HSE06 + SOC gives n-type conduction in ScGa(BO₃)₂ (R3̄) a Seebeck coefficient S at T = 900 K and doping concentration 1e+18 cm⁻³ of -855 uV/K, a Seebeck coefficient S at T = 900 K and doping concentration 1e+19 cm⁻³ of -657 uV/K, a Seebeck coefficient S at T = 900 K and doping concentration 1e+20 cm⁻³ of -459 uV/K and a Seebeck coefficient S at T = 900 K and doping concentration 1e+21 cm⁻³ of -265 uV/K.
HSE06 + SOC gives n-type conduction in Bi₃O₃S (R3̄) a Seebeck coefficient S at T = 900 K and doping concentration 1e+18 cm⁻³ of 1 uV/K, a Seebeck coefficient S at T = 900 K and doping concentration 1e+19 cm⁻³ of 1 uV/K, a Seebeck coefficient S at T = 900 K and doping concentration 1e+20 cm⁻³ of 0 uV/K and a Seebeck coefficient S at T = 900 K and doping concentration 1e+21 cm⁻³ of -7 uV/K.
HSE06 + SOC gives n-type conduction in MgZnS₂ (P4̄m2) a Seebeck coefficient S at T = 900 K and doping concentration 1e+18 cm⁻³ of -452 uV/K, a Seebeck coefficient S at T = 900 K and doping concentration 1e+19 cm⁻³ of -259 uV/K and a Seebeck coefficient S at T = 900 K and doping concentration 1e+20 cm⁻³ of -100 uV/K.
HSE06 + SOC gives n-type conduction in YAl₂N₃ (Cmc2₁) a Seebeck coefficient S at T = 900 K and doping concentration 1e+18 cm⁻³ of -584 uV/K, a Seebeck coefficient S at T = 900 K and doping concentration 1e+19 cm⁻³ of -387 uV/K, a Seebeck coefficient S at T = 900 K and doping concentration 1e+20 cm⁻³ of -199 uV/K and a Seebeck coefficient S at T = 900 K and doping concentration 1e+21 cm⁻³ of -69 uV/K.
HSE06 + SOC gives n-type conduction in LaYO₃ (Imma) a Seebeck coefficient S at T = 900 K and doping concentration 1e+18 cm⁻³ of -621 uV/K, a Seebeck coefficient S at T = 900 K and doping concentration 1e+19 cm⁻³ of -423 uV/K, a Seebeck coefficient S at T = 900 K and doping concentration 1e+20 cm⁻³ of -234 uV/K and a Seebeck coefficient S at T = 900 K and doping concentration 1e+21 cm⁻³ of -103 uV/K.
HSE06 + SOC predicts that hole carriers in low-temperature monoclinic BaBiO₃ (P2₁/c) has a Seebeck coefficient S at T = 900 K and doping concentration 1e+18 cm⁻³ of -41 uV/K, a Seebeck coefficient S at T = 900 K and doping concentration 1e+19 cm⁻³ of 375 uV/K, a Seebeck coefficient S at T = 900 K and doping concentration 1e+20 cm⁻³ of 325 uV/K and a Seebeck coefficient S at T = 900 K and doping concentration 1e+21 cm⁻³ of 129 uV/K.
HSE06 + SOC gives hole carriers in BiMgO₃ (P2₁/c) a Seebeck coefficient S at T = 900 K and doping concentration 1e+18 cm⁻³ of 769 uV/K, a Seebeck coefficient S at T = 900 K and doping concentration 1e+19 cm⁻³ of 571 uV/K, a Seebeck coefficient S at T = 900 K and doping concentration 1e+20 cm⁻³ of 373 uV/K and a Seebeck coefficient S at T = 900 K and doping concentration 1e+21 cm⁻³ of 177 uV/K.
HSE06 + SOC gives hole carriers in Mg₂OSe (Pmmn) a Seebeck coefficient S at T = 900 K and doping concentration 1e+18 cm⁻³ of 700 uV/K, a Seebeck coefficient S at T = 900 K and doping concentration 1e+19 cm⁻³ of 502 uV/K, a Seebeck coefficient S at T = 900 K and doping concentration 1e+20 cm⁻³ of 303 uV/K and a Seebeck coefficient S at T = 900 K and doping concentration 1e+21 cm⁻³ of 105 uV/K.
r²SCAN + SOC gives n-type conduction in K₃VO(CO₃)(O₂)₂ (Cm) (remark: The electrons are so heavy that they may hop rather than move in bands, which the calculation assumes) a Seebeck coefficient S at T = 900 K and doping concentration 1e+18 cm⁻³ of -791 uV/K, a Seebeck coefficient S at T = 900 K and doping concentration 1e+19 cm⁻³ of -593 uV/K, a Seebeck coefficient S at T = 900 K and doping concentration 1e+20 cm⁻³ of -394 uV/K and a Seebeck coefficient S at T = 900 K and doping concentration 1e+21 cm⁻³ of -189 uV/K.
r²SCAN + SOC predicts that n-type conduction in SrBi₆V₄O₂₀ (P1̄) (remark: The electrons are so heavy that they may hop rather than move in bands, which the calculation assumes) has a Seebeck coefficient S at T = 900 K and doping concentration 1e+18 cm⁻³ of -764 uV/K, a Seebeck coefficient S at T = 900 K and doping concentration 1e+19 cm⁻³ of -566 uV/K, a Seebeck coefficient S at T = 900 K and doping concentration 1e+20 cm⁻³ of -367 uV/K and a Seebeck coefficient S at T = 900 K and doping concentration 1e+21 cm⁻³ of -168 uV/K.
r²SCAN + SOC gives electrons in Al3O3(PO4) (R3m) a Seebeck coefficient S at T = 900 K and doping concentration 1e+18 cm⁻³ of -530 uV/K, a Seebeck coefficient S at T = 900 K and doping concentration 1e+19 cm⁻³ of -334 uV/K and a Seebeck coefficient S at T = 900 K and doping concentration 1e+20 cm⁻³ of -152 uV/K.
HSE06 + SOC gives electrons in post-perovskite MgGeO3 (Cmcm) a Seebeck coefficient S at T = 900 K and doping concentration 1e+18 cm⁻³ of -488 uV/K, a Seebeck coefficient S at T = 900 K and doping concentration 1e+19 cm⁻³ of -293 uV/K and a Seebeck coefficient S at T = 900 K and doping concentration 1e+20 cm⁻³ of -121 uV/K.
r²SCAN + SOC gives electrons in AgI (F-43m) a Seebeck coefficient S at T = 900 K and doping concentration 1e+18 cm⁻³ of -436 uV/K, a Seebeck coefficient S at T = 900 K and doping concentration 1e+19 cm⁻³ of -244 uV/K and a Seebeck coefficient S at T = 900 K and doping concentration 1e+20 cm⁻³ of -92 uV/K.
HSE06 + SOC gives hole carriers in beta-GaTe a Seebeck coefficient S at T = 900 K and doping concentration 1e+18 cm⁻³ of 401 uV/K, a Seebeck coefficient S at T = 900 K and doping concentration 1e+19 cm⁻³ of 309 uV/K and a Seebeck coefficient S at T = 900 K and doping concentration 1e+20 cm⁻³ of 134 uV/K.
r²SCAN + SOC gives holes in SrCu2F8 (I422) (remark: The holes are so heavy that they may hop rather than move in bands, which the calculation assumes) a Seebeck coefficient S at T = 900 K and doping concentration 1e+18 cm⁻³ of 871 uV/K, a Seebeck coefficient S at T = 900 K and doping concentration 1e+19 cm⁻³ of 678 uV/K, a Seebeck coefficient S at T = 900 K and doping concentration 1e+20 cm⁻³ of 480 uV/K and a Seebeck coefficient S at T = 900 K and doping concentration 1e+21 cm⁻³ of 281 uV/K.
r²SCAN + SOC gives hole carriers in Ba₂TiSe₃S (Immm) (remark: The undoped crystal's own electrons and holes change the coefficient by 10 μV/K or more up to 10²⁰ per cm³ at 300 K, up to 10²⁰ at 600 K and up to 10²¹ at 900 K, and the second set's often at heavier doping and lower temperature too. Those values, of which some even have their sign reversed, hang on the gap, and on giving electrons and holes the same relaxation time. r2SCAN usually makes a gap too narrow. HSE06 gives these bands a gap of 0.36 eV) a Seebeck coefficient S at T = 900 K and doping concentration 1e+18 cm⁻³ of -19 uV/K, a Seebeck coefficient S at T = 900 K and doping concentration 1e+19 cm⁻³ of -15 uV/K, a Seebeck coefficient S at T = 900 K and doping concentration 1e+20 cm⁻³ of 35 uV/K and a Seebeck coefficient S at T = 900 K and doping concentration 1e+21 cm⁻³ of 132 uV/K.